Simulation summary

Ca₂MgPd₂ [#71] | HSE06 (remark: doubtful: it includes the strain energy of another functional's geometry) | heat of formation -0.74 eV atom⁻¹
Ir₃Rh [#194] | LDA | near-Fermi-level density of states (DOS, window half-width ≈ 0.4 eV) 1.179 states/eV per atom
Ag₃Cu₄ [#166] | r²SCAN+D3(BJ)-ATM | near-Fermi-level density of states (DOS, window half-width ≈ 0.4 eV) 0.272 states/eV per atom
Al₄Pt₃Rh [#146], Zn substitutional on Pt, 1/12 substitution | r²SCAN | a-axis lattice constant 6.869 Å | c 8.416 Å | mean distance between the dopant and its 13 nearest neighbours 2.786 Å | relative change in volume per atom 0.056 %
La₂O₆PtZn [#14] | r²SCAN | heat of formation -2.46 eV atom⁻¹
At₄Ta [#12], S substitutional on At (site 3 of 3), 1/24 substitution | PET-MAD-S 1.6+D3(BJ) (machine-learned potential) | ΔE_sub -0.03 eV
FeSb2O6 [P42/mnm], (100) surface, 7.0 Å film | HISS (remark: doubtful: the result may have an error that comes from the set-up or the analysis) | highest spin moment of any atom 3.725 μ_B
Ni₃Ru₅ [#156] | r²SCAN | heat of formation 0.12 eV atom⁻¹